Simulation summary

1. Cs2NaMo3F12 in R-3m: HSE max. abs. magnetic moment per Mo atom (within atomic spheres) 1.69 μ_B
2. Cr1 Mo1 O6 V1 in #102: HSE max. abs. magnetic moment per Cr atom (within atomic spheres) 2.43 μ_B, max. abs. magnetic moment per V atom (within atomic spheres) 0.89 μ_B, max. abs. magnetic moment per Mo atom (within atomic spheres) 0.58 μ_B
3. La2 Mn3 O14 Sb3 in #12: HSE max. abs. magnetic moment per Mn atom (within atomic spheres) 4.26 μ_B
4. orthorhombic gadolinium orthoferrite: HSE max. abs. magnetic moment per Gd atom (within atomic spheres) 6.87 μ_B, max. abs. magnetic moment per Fe atom (within atomic spheres) 3.98 μ_B